Computed values

compound, space group, theory, n_∞, electronic part of the relative permittivity (ε_el), refractive index at a wavelength of 589 nm, double refraction at long wavelengths, birefringence at 589 nm, ν_d
KAlVCl6, "P-31c, #163", r2SCAN+U+rVV10 shifted to the HSE06 gap, 1.70, 2.90, 1.73, 0.029, 0.033, 43